{"compound": "HgLiNa", "space_group": "P-6m2, No. 187", "method": "r2SCAN", "density of states within about 0.2 eV of the Fermi level [states/eV per atom]": 0.494, "mean Fermi velocity [10⁵ m/s]": 7.319}
{"compound": "Co4Fe5Pd", "space_group": "P4/m, No. 83", "system": "uniaxial strain ∥ [110]: -2.4%, transverse dimensions constant", "method": "PBEsol", "net magnetic moment [μB per atom]": 2.09}
{"compound": "rock-salt zirconium nitride", "system": "uniaxial strain ε = +1% along [110]", "method": "PBEsol", "density [g/cm³]": 7.418, "mean distance to the nearest neighbour [Å]": 2.270, "shortest distance from N to its first shell of neighbours [Å]": 2.270, "longest distance from N to its first shell of neighbours [Å]": 2.278, "mean transverse strain [%]": -0.295, "measured": "unstrained ZrN (B1, Fm-3m): density 7.3 g/cm³ (X-ray)"}
{"compound": "CdMgO3Zn", "space_group": "P3m1, No. 156", "method": "r2SCAN", "remark": "without LO-TO splitting", "highest zone-center phonon frequency [cm⁻¹]": 604}